1. bare monoclinic HfO2(001), surface Hf atom (bonded to 6 O; 0.9 Å below the adsorbate-free surface's top heavy atom) beside reacted SiMe3Cl (split into C3H9Si (on O) and Cl (on Hf)), coverage 0.95 per nm²: r2SCAN ΔSCF on r2SCAN+rVV10 geometries (remark: its lab check passed, but had no case like this; the surface is metastable, as it has a lower form; its calibration, in a metal, may not carry over; other products may be lower; less sure for a transition metal in a compound) Hf 4f7/2 core-electron binding energy (CEBE) from the adsorbate-free substrate's vacuum level on a scale anchored to one measured line 22.12 eV